Calculated properties

monoclinic PBr4Cl3 in P21/m, monoclinic
functional: HSE06
calculated bandgap: 2.94 eV